compound & case & theory & remark & additional specific resistance due to the solute [fΩ m²] & resistance-area product [fΩ m²] & electron reflection coefficient R (mean) [%] & Landauer conductance divided by cross-sectional area [×10¹⁵ S/m²] \\
\hline
O impurity at the bcc W Σ9 (221)[1-10] symmetric tilt GB & interstitially segregated, 1.11 solute atoms per square nanometre & LAK + Landauer transport & the same calculation in r2SCAN missed its lab check on pure metals' clean boundaries; may not be converged & -0.040 & 2.13 & 60.7 & 0.2845 \\